Computed values

Task: estimate the rev-vdW-DF2 result for oxygen-assisted abstraction RuCl2(CO)3* + O* → RuCl2(CO)2* + CO2* on Ru(0001) precovered with 10.1 O per nm² (1.59 nm² of surface per periodic cell) (remark: this method missed its lab check on clean surfaces' barriers; the barrier may be too high, as the path starts above the reactants' lowest state; the barrier may be too low, as DFT didn't follow the whole path; a lower path may have been missed; DFT didn't follow the whole path).
Answer: transition-state energy relative to the separately adsorbed reactants 2.05 eV

Task: estimate the r2SCAN+rVV10 result for the reaction B(C2H5)3(g) → B(C2H5)2* + C2H5* (dissociative adsorption; B(C2H5)2 goes to the Al adatom and C2H5 to the Al rest atom) at an adatom and the nearest rest atom (bare Al and bare Al) on 2×2 Al-adatom reconstruction of clean AlN(0001) (calculated in a cell of 1.00 square nanometers).
Answer: change in the supercell dipole moment along the outward surface normal from the pre-reaction surface to the TS 0.40 e Å, q_Hirshfeld(reacting B) at the TS 0.02 e, q_Hirshfeld(reacting C) at the TS -0.15 e and product-state change in the outward cell dipole, referenced to the surface before the step 0.42 e Å

Q: What does optB88-vdW on rev-vdW-DF2 geometries give for an ordered monolayer of the phosphonic acid C6H6F9O3P (R-PO(OH)2 → RPO3H* + ½ H2, R = 1H,1H,2H,2H-perfluorohexyl) on bare (110)-oriented tantalum surface (3.26 molecules/nm², 1 per cell) (remark: this kind of calculation missed its lab check; such changes were mostly too negative; noisy by about 0.05 eV)?
A: The change in work function after coating (Δφ) is -2.20 eV.

Q: What does RPBE on r2SCAN geometries give for V on Nb's site in amorphous NbN (mean over sites) (remark: not checked against measurements; a learned potential made the glass)?
A: The ΔE_sub, reference: bulk V, bulk Nb is 0.26 eV.

Q: What does transition-state theory on rev-vdW-DF2 give for a single Bi adatom on monolayer WS2 (remark: the same calculation in r2SCAN+rVV10 missed its lab check on barriers; a closer site of lower spin may have been missed; the prefactor is assumed, and may be tenfold off; only a scale, as the barrier is under 3 kT)?
A: The hopping rate per path in the easiest direction at 25 °C is 2.3e+12 s⁻¹, the hopping rate per path in the easiest direction at 100 °C is 3.6e+12 s⁻¹, the hopping rate per path in the easiest direction at 250 °C is 6.3e+12 s⁻¹ and the hopping rate per path in the easiest direction at 400 °C is 9.1e+12 s⁻¹.

Q: What does r2SCAN+rVV10//rev-vdW-DF2 give for CH3C(O)2CHC(O)O* + O* → CH3C(O)2CC(O)O* + OH* on Rh(100) (remark: the same calculation in rev-vdW-DF2 missed its lab check)?
A: The transition-state energy relative to the separately adsorbed reactants is 1.86 eV.

Task: estimate the rev-vdW-DF2 with HSE06 band edges result for a Si-on-Te substitution (SiTe) in BiSbTe3 (No. 10) (ordered-alloy host, defect on the 2n position with 1 Sb and 2 Bi neighbours (mean distance 3.04 Å), pure elements as chemical-potential references, Δμ = 0) (remark: an unsure finite-size correction; not checked against measurements).
Answer: E_form (E_F at midgap) 1.71 eV and defect charge state q (E_F at midgap) -2 e

Q: What does DD-PBE0 on HSE06 geometries give for a Zn-on-Hf substitution (ZnHf) in zircon-type hafnium orthosilicate (charge -1, spin 1/2, about Cs symmetry, nucleus: O with 1 Si at 1.62 Å, 1 Hf at 2.16 Å and 1 Zn at 2.16 Å, 2.59 Å from the atom with the most spin) (remark: this charge is never the stable one)?
A: The Fermi contact hyperfine coupling a_iso of ¹⁷O is -11.6 MHz, the axial component of the ¹⁷O hyperfine tensor, (A∥ − A_iso)/2 is -3.65 MHz, the e²qQ/h for ¹⁷O is 3.51 MHz and the Voronoi atomic spin population ρ is 0.019 electrons.

Task: estimate the r2SCAN meta-GGA result for Sb_Ta substitutional defect in amorphous TaB2 (averaged over sites) (remark: not checked against measurements; a learned potential made the glass; sites were chosen for an easy hop of the host's atom).
Answer: binding energy to a neighboring Ta vacancy (positive = attractive) 0.63 eV

Task: estimate the PBE0-D3(BJ)/SMD//B3LYP-D4 result for the aqueous cleavage of the Al-O bond of [Al(OH)3-OSi(OH)3]⁻ (a cluster model of a silicate of Al) by water (3 further explicit waters, in pure water, hydrolysis) (remark: this method missed its lab check; the metal has fewer neighbors than in many solids, so may react far more easily than its film; the metal may hold too few waters; ωB97M-V's barriers on metals are below measured ones; forms with a further bridge, which can be much lower, were left out).
Answer: activation free energy at 25 °C (largest rise from the reactants or any earlier minimum) 63.4 kJ mol⁻¹ and log10 of the pseudo-first-order Eyring rate constant per bond in s⁻¹ at 25 °C in pure water 1.7

Task: estimate the vdW-DF2 result for H2 adsorbate on the Ti-terminated face of bare TiN(111) (undissociated, 1.08 molecules/nm²) (remark: the same calculation in r2SCAN+rVV10 missed its lab check; at best metastable, as a reacted form is lower in r2SCAN+rVV10).
Answer: adsorption energy (negative if bound) -0.25 eV

Task: estimate the harmonic transition-state theory on r2SCAN+rVV10//rev-vdW-DF2 result for the splitting of surface-bound Ta(CH3)(NH3)Cl2 into surface-bound Ta(CH3)Cl2 and NH3 on the nitrogen-terminated (10-11) face of the epsilon phase of TaN (remark: the same calculation in rev-vdW-DF2 missed its lab check on barriers; no saddle was found on the path).
Answer: log10 of the rate constant of the forward reaction in s⁻¹ at 200 °C 7.2, log10 of the rate constant of the forward reaction in s⁻¹ at 300 °C 8.3, log10 of the rate constant of the forward reaction in s⁻¹ at 400 °C 9.2 and log10 of the reverse reaction rate per site in s⁻¹ at unit coverages and 300 °C 1.8